When TiO2 (anatase, 16 f.u.) with 2 of the Ti sites occupied by Bi and 1 of the O sites vacant (lowest arrangement found, stress-free, space group P-1) is calculated with DFT (PBEsol) (remark: not checked against measurements; the anatase cell is partly reconstructed), the lowest Γ-point optical phonon frequency (47-atom cell, no LO-TO splitting) is 26 cm^-1 and the max. optical phonon freq. at Γ (47-atom cell, no NAC) is 827 cm^-1.

When TiO2 (anatase, 12 f.u.) with 2 of the Ti sites occupied by La and 1 of the O sites vacant (lowest arrangement found, stress-free, space group P1) is calculated with DFT (PBEsol) (remark: not checked against measurements; the anatase cell is partly reconstructed), the lowest Γ-point optical phonon frequency (35-atom cell, no LO-TO splitting) is 56 cm^-1 and the max. optical phonon freq. at Γ (35-atom cell, no NAC) is 864 cm^-1.

We ran DFT (PBEsol) on the perovskite compound LaScO3 ((110) film at 0% biaxial strain, space group P-1) (remark: not checked against measurements) and found that its lowest Γ-point optical phonon frequency (20-atom cell, no LO-TO splitting) is 90 cm^-1 and its max. optical phonon freq. at Γ (20-atom cell, no NAC) is 662 cm^-1.

We ran DFT (PBEsol) on TiO2 (anatase, 12 f.u.) with 2 of the Ti sites occupied by Al and 1 of the O sites vacant (one quasi-random cell, stress-free, space group P1) (remark: not checked against measurements) and found that its lowest Γ-point optical phonon frequency (35-atom cell, no LO-TO splitting) is 84 cm^-1 and its max. optical phonon freq. at Γ (35-atom cell, no NAC) is 908 cm^-1.

When TiO2 in its rutile form ((100) film at -0.5% biaxial strain, space group Pnnm) is calculated with DFT (PBEsol) (remark: not checked against measurements; its symmetry isn't settled; a negative frequency is imaginary), the lowest Γ-point optical phonon frequency (24-atom cell, no LO-TO splitting) is -10 cm^-1 and the max. optical phonon freq. at Γ (24-atom cell, no NAC) is 797 cm^-1.

We ran DFT (PBEsol) on a NaCl-type SrO–BaO superlattice with (110) orientation (2 and 2 cation planes in turn, stress-free, space group Pmmn) (remark: not checked against measurements) and found that its lowest Γ-point optical phonon frequency (16-atom cell, no LO-TO splitting) is 62 cm^-1 and its max. optical phonon freq. at Γ (16-atom cell, no NAC) is 381 cm^-1.

When a rutile-based superlattice of TiO2 and HfO2 layered parallel to the (100) plane (3 and 3 cation planes in turn, stress-free, space group P2) is calculated with DFT (PBEsol) (remark: not checked against measurements), the lowest Γ-point optical phonon frequency (36-atom cell, no LO-TO splitting) is 70 cm^-1 and the max. optical phonon freq. at Γ (36-atom cell, no NAC) is 815 cm^-1.

When Si-substituted rutile TiO2 (1 Si_Ti per 8-f.u. cell) ((001) film at +2% biaxial strain, space group C2) is calculated with DFT (PBEsol) (remark: not checked against measurements), the lowest Γ-point optical phonon frequency (24-atom cell, no LO-TO splitting) is 63 cm^-1 and the max. optical phonon freq. at Γ (24-atom cell, no NAC) is 790 cm^-1.

We ran DFT (PBEsol) on the perovskite compound SrHfO3 ((001) film at +2% biaxial strain, space group Pnma) (remark: not checked against measurements) and found that its lowest Γ-point optical phonon frequency (20-atom cell, no LO-TO splitting) is 72 cm^-1 and its max. optical phonon freq. at Γ (20-atom cell, no NAC) is 789 cm^-1.

We ran DFT (PBEsol) on perovskite SrTiO3 with 1 Sr replaced by La and 1 Ti by Al in a supercell of 4 formula units (lowest arrangement found, (001) film at +1% biaxial strain, space group P1) (remark: not checked against measurements; for one orientation of the dopants) and found that its lowest Γ-point optical phonon frequency (20-atom cell, no LO-TO splitting) is 30 cm^-1 and its max. optical phonon freq. at Γ (20-atom cell, no NAC) is 803 cm^-1.

We ran DFT (PBEsol) on perovskite BaTiO3 with 1 Zr for Ti in 8 formula units (stress-free, space group R3m) (remark: not checked against measurements) and found that its lowest Γ-point optical phonon frequency (40-atom cell, no LO-TO splitting) is 92 cm^-1 and its max. optical phonon freq. at Γ (40-atom cell, no NAC) is 787 cm^-1.

When the 8-formula-unit perovskite CaTiO3 cell containing 1 Ca in place of Ti and 1 vacant O site (lowest arrangement found, stress-free, space group P1) is calculated with DFT (PBEsol) (remark: not checked against measurements), the lowest Γ-point optical phonon frequency (39-atom cell, no LO-TO splitting) is 58 cm^-1 and the max. optical phonon freq. at Γ (39-atom cell, no NAC) is 841 cm^-1.

We ran DFT (PBEsol) on a rutile-based superlattice of TiO2 and GeO2 layered parallel to the (001) plane (1 and 1 cation planes in turn, stress-free, space group Cmmm) (remark: not checked against measurements) and found that its lowest Γ-point optical phonon frequency (12-atom cell, no LO-TO splitting) is 96 cm^-1 and its max. optical phonon freq. at Γ (12-atom cell, no NAC) is 798 cm^-1.

We ran DFT (PBEsol) on a rutile-based superlattice of TiO2 and ZrO2 layered parallel to the (001) plane (1 and 3 cation planes in turn, stress-free, space group Cmmm) (remark: not checked against measurements) and found that its lowest Γ-point optical phonon frequency (24-atom cell, no LO-TO splitting) is 51 cm^-1 and its max. optical phonon freq. at Γ (24-atom cell, no NAC) is 776 cm^-1.

When Ba-doped SrTiO3 perovskite (1 Ba replacing Sr per 4 f.u.) ((001) film clamped to the lattice of LaNiO3, space group Cmm2) is calculated with DFT (PBEsol) (remark: not checked against measurements; for one orientation of the dopants), the lowest Γ-point optical phonon frequency (20-atom cell, no LO-TO splitting) is 76 cm^-1 and the max. optical phonon freq. at Γ (20-atom cell, no NAC) is 847 cm^-1.

We ran DFT (PBEsol) on rutile TiO2 with 2 Ti replaced by Al and 1 oxygen vacancy in a supercell of 16 formula units (lowest arrangement found, (100) film at -2% biaxial strain, space group Cm) (remark: not checked against measurements; the rutile cell can't hold a distortion that may lower it) and found that its lowest Γ-point optical phonon frequency (47-atom cell, no LO-TO splitting) is 66 cm^-1 and its max. optical phonon freq. at Γ (47-atom cell, no NAC) is 896 cm^-1.

We ran DFT (PBEsol) on a rutile cell of 16 TiO2 formula units in which 1 Al and 1 Sb occupy Ti sites (lowest arrangement found, stress-free, space group Fmm2) (remark: not checked against measurements) and found that its lowest Γ-point optical phonon frequency (48-atom cell, no LO-TO splitting) is 47 cm^-1 and its max. optical phonon freq. at Γ (48-atom cell, no NAC) is 793 cm^-1.

When SrTiO3 (perovskite, 4 f.u.) with 1 N-for-O and 1 F-for-O substitutions (lowest arrangement found, stress-free, space group P1) is calculated with DFT (PBEsol) (remark: not checked against measurements; functionals give different space groups), the lowest Γ-point optical phonon frequency (20-atom cell, no LO-TO splitting) is 32 cm^-1 and the max. optical phonon freq. at Γ (20-atom cell, no NAC) is 926 cm^-1.

We ran DFT (PBEsol) on the perovskite compound SrGeO3 (stress-free, space group I4/mcm) (remark: not checked against measurements; its symmetry isn't settled) and found that its lowest Γ-point optical phonon frequency (20-atom cell, no LO-TO splitting) is 22 cm^-1 and its max. optical phonon freq. at Γ (20-atom cell, no NAC) is 772 cm^-1.

We ran DFT (PBEsol) on the perovskite compound PbTiO3 ((001) film at +1% biaxial strain, space group Amm2) (remark: not checked against measurements) and found that its lowest Γ-point optical phonon frequency (20-atom cell, no LO-TO splitting) is 23 cm^-1 and its max. optical phonon freq. at Γ (20-atom cell, no NAC) is 788 cm^-1.

When rutile TiO2 with 2 In for Ti and 2 Ta for Ti in 8 formula units (lowest arrangement found, stress-free, space group Ima2) is calculated with DFT (PBEsol) (remark: not checked against measurements), the lowest Γ-point optical phonon frequency (24-atom cell, no LO-TO splitting) is 61 cm^-1 and the max. optical phonon freq. at Γ (24-atom cell, no NAC) is 818 cm^-1.

We ran DFT (PBEsol) on anatase TiO2 with 1 Er for Ti and 1 interstitial H in 8 formula units (lowest arrangement found, stress-free, space group P1) (remark: not checked against measurements) and found that its lowest Γ-point optical phonon frequency (25-atom cell, no LO-TO splitting) is 47 cm^-1 and its max. optical phonon freq. at Γ (25-atom cell, no NAC) is 3405 cm^-1.

We ran DFT (PBEsol) on the Ruddlesden–Popper (RP) compound Sr3Ti2O7 ((001) film at -3% biaxial strain, space group Ccce) (remark: not checked against measurements) and found that its lowest Γ-point optical phonon frequency (24-atom cell, no LO-TO splitting) is 91 cm^-1 and its max. optical phonon freq. at Γ (24-atom cell, no NAC) is 863 cm^-1.

When a (110) superlattice of rock-salt MgO and BeO (5 and 1 cation planes in turn, stress-free, space group Pm) is calculated with DFT (PBEsol) (remark: not checked against measurements), the lowest Γ-point optical phonon frequency (24-atom cell, no LO-TO splitting) is 167 cm^-1 and the max. optical phonon freq. at Γ (24-atom cell, no NAC) is 950 cm^-1.

We ran DFT (PBEsol) on rutile-phase TiO2 containing 1 Al in place of Ti and 1 F in place of O per 8 formula units (lowest arrangement found, (110) film clamped to the lattice of IrO2, space group Cm) (remark: not checked against measurements) and found that its lowest Γ-point optical phonon frequency (24-atom cell, no LO-TO splitting) is 63 cm^-1 and its max. optical phonon freq. at Γ (24-atom cell, no NAC) is 844 cm^-1.

We ran DFT (PBEsol) on a rutile-based superlattice of TiO2 and SiO2 layered parallel to the (100) plane (1 and 3 cation planes in turn, stress-free, space group P2/m) (remark: not checked against measurements) and found that its lowest Γ-point optical phonon frequency (24-atom cell, no LO-TO splitting) is 81 cm^-1 and its max. optical phonon freq. at Γ (24-atom cell, no NAC) is 925 cm^-1.

We ran DFT (PBEsol) on perovskite CaTiO3 with 4 Ca replaced by La and 4 Ti by Ga in a supercell of 8 formula units (one quasi-random cell, stress-free, space group P1) (remark: not checked against measurements) and found that its lowest Γ-point optical phonon frequency (40-atom cell, no LO-TO splitting) is 70 cm^-1 and its max. optical phonon freq. at Γ (40-atom cell, no NAC) is 768 cm^-1.

We ran DFT (PBEsol) on Ba-doped SrTiO3 perovskite (6 Ba replacing Sr per 8 f.u.) (one quasi-random cell, stress-free, space group Cm) (remark: not checked against measurements) and found that its lowest Γ-point optical phonon frequency (40-atom cell, no LO-TO splitting) is 95 cm^-1 and its max. optical phonon freq. at Γ (40-atom cell, no NAC) is 784 cm^-1.

When TiO2 in its rutile form ((001) film strained 25% of the way to the lattice of RhO2, space group P42/mnm) is calculated with DFT (PBEsol) (remark: not checked against measurements), the lowest Γ-point optical phonon frequency (24-atom cell, no LO-TO splitting) is 24 cm^-1 and the max. optical phonon freq. at Γ (24-atom cell, no NAC) is 806 cm^-1.

We ran DFT (PBEsol) on anatase TiO2 with 1 Al for Ti and 1 Cl for O in 8 formula units (lowest arrangement found, stress-free, space group P1) (remark: not checked against measurements) and found that its lowest Γ-point optical phonon frequency (24-atom cell, no LO-TO splitting) is 72 cm^-1 and its max. optical phonon freq. at Γ (24-atom cell, no NAC) is 863 cm^-1.

When anatase TiO2 with 1 Sn for Ti in 8 formula units ((001) film at +2% biaxial strain, space group P2) is calculated with DFT (PBEsol) (remark: not checked against measurements), the lowest Γ-point optical phonon frequency (24-atom cell, no LO-TO splitting) is 40 cm^-1 and the max. optical phonon freq. at Γ (24-atom cell, no NAC) is 768 cm^-1.

When perovskite SrTiO3 ((111) film at +1% biaxial strain, space group P1) is calculated with DFT (PBEsol) (remark: not checked against measurements), the lowest Γ-point optical phonon frequency (20-atom cell, no LO-TO splitting) is 29 cm^-1 and the max. optical phonon freq. at Γ (20-atom cell, no NAC) is 810 cm^-1.